According to HSE06, In4GaP2As3 [C2] has a theoretical smallest direct gap of 0.924 eV.

According to HISS, a Sc₃Ga₂N₅(001) slab [Immm] (7.7 Å thick) has a theoretical smallest direct gap of 1.382 eV.

At the WC level, a CuInSTe(010) slab [Cc] (8.2 Å thick) shows a theoretical smallest direct gap of 1.005 eV.

At the HSE12 level, an InTiF₅(010) slab [Imm2] (8.9 Å thick) shows a theoretical smallest direct gap of 3.656 eV.

According to HSE06, a Cd₃ZnTe₄(110) slab [Pmc2₁] (8.6 Å thick) has a theoretical smallest direct gap of 2.305 eV.

At the HSEsol level, a 2D form of Cu₂MoSe₄ [P4̄2m] (layer count 1) shows a theoretical smallest direct gap of 2.114 eV.

According to optB88-vdW, a 2D form of WSTe [P6₃mc] (layer count 1) has a theoretical smallest direct gap of 1.472 eV.

According to LDA, LiCl [F-43m] has a theoretical smallest direct gap of 5.859 eV. When LiCl (NaCl structure, Fm-3m) is measured, the band gap is 9.5 eV (approximate value).

According to r²SCAN, a K₂CdSnS₄(100) slab [C2] (7.1 Å thick) has a theoretical smallest direct gap of 2.376 eV.

According to PBEsol, the (100) surface of MgBiS2Br [C2/m] (6.3 Å film) has a theoretical smallest direct gap of 1.274 eV.

At the r²SCAN+rVV10 level, a Cs₅CuSb₂(112̄0) slab [R3̄m] (9.5 Å thick) shows a theoretical smallest direct gap of 0.421 eV.

At the HISS level, the (112̄0) surface of zirconium(IV) nitride (Zr₃N₄) [R3̄m] (8.5 Å thick) shows a theoretical smallest direct gap of 2.185 eV. When bulk Zr3N4 (cubic Th3P4 type, I-43d) is measured, the band gap is 1.6 eV (direct; spectroscopy combined with theory, soft X-ray spectroscopy).

At the HSE06 level, the (010) surface of Ge2Bi2Se5 [Cm] (11.5 Å film) shows a theoretical smallest direct gap of 1.475 eV.

According to HSE12s, the (100) surface of Cs2SnCl2I2 [I4/mmm] (13.8 Å film) has a theoretical smallest direct gap of 2.436 eV. Measurements on bulk Cs2SnCl2I2 (I4/mmm) find a band gap of 2.62 eV.

At the HSEsol+SOC level, Hf₃Zr₂S₂Se₈ [Cm] shows a theoretical smallest direct gap of 1.132 eV.

According to r²SCAN+D3(BJ)-ATM, the (010) surface of Zr2N2O [C2/m] (6.4 Å film) has a theoretical smallest direct gap of 1.512 eV.

According to HISS, FrNa₂SbS₄ [I4̄2m] has a theoretical smallest direct gap of 4.068 eV.

According to HSE06, a MgPb₂Sn₂S₅(112̄0) slab [R3m] (4.0 Å thick) has a theoretical smallest direct gap of 2.558 eV.

According to vdW-DF, the (100) surface of lead dioxide (PbO₂) [I4/m] (11.2 Å thick) (remark: doubtful: the gap is so narrow that the bands may be crossed or inverted) has a theoretical smallest direct gap of 0.387 eV.

At the HSE06 level, NaAlAsO₄F [C2/c] shows a theoretical smallest direct gap of 5.909 eV.

According to LDA, a 2D form of Sn₃S₄Se₂ [C2/m] (layer count 1) has a theoretical smallest direct gap of 0.939 eV.

At the HSE06 level, a TaAlN₂(112̄0) slab [P3m1] (6.2 Å thick) shows a theoretical smallest direct gap of 1.157 eV.

At the r²SCAN level, Ba₂MgBi₂ [Ibam] shows a theoretical smallest direct gap of 0.900 eV.

According to HSE06, LiScAuAl [F4̄3m] has a theoretical smallest direct gap of 1.489 eV.

At the LDA level, a SnGeSeTe(010) slab [R3m] (4.2 Å thick) shows a theoretical smallest direct gap of 0.842 eV.

At the N12-SX level, a Rb₂TeSe₂(110) slab [Cmc2₁] (12.7 Å thick) shows a theoretical smallest direct gap of 2.011 eV.

At the r²SCAN+D3(BJ) level, an Al₂SiSe(110) slab [I4̄2d] (10.1 Å thick) shows a theoretical smallest direct gap of 0.894 eV.

At the HSE06 level, the (100) surface of Sr2CdPAs [Cmc21] (8.7 Å film) shows a theoretical smallest direct gap of 0.965 eV.

At the HSE06 level, a Mg₂Zn₃S₄Se(010) slab [Cm] (5.9 Å thick) shows a theoretical smallest direct gap of 3.686 eV.

At the HSE06+D3 level, a 2D form of SbAsTe₃ [Pnma] (thickness of 2 layers) shows a theoretical smallest direct gap of 1.212 eV.

At the r²SCAN level, Rb5AgAs2 [R-3m] shows a theoretical smallest direct gap of 1.208 eV.

At the HSE06 level, an InAlPAs(010) slab [Cm] (4.1 Å thick) shows a theoretical smallest direct gap of 2.835 eV.